KCr$_4$VSe$_8$ [P-1, no. 2] | r²SCAN | other spins edge below the valence band top 0.36 eV | other spins edge above the conduction band bottom 0.55 eV